First-principles data

With PBEsol ΔSCF on r2SCAN+rVV10 geometries, we obtain for a Sn atom (in a molecule with no bond to the surface; bonded to 4 N) of intact adsorbed Sn(NMe2)4 on amorphous SiO2 with 4.1 Si-CH3 per nm² (coverage 0.69 per nm²) (remark: its lab check passed, but had no case like this; one small patch, and a learned potential made the glass; its calibration, in a metal, may not carry over) an E_B(Sn 3d5/2) (adsorbate-free surface E_vac = 0, calibrated to one experimental line) of 490.71 eV.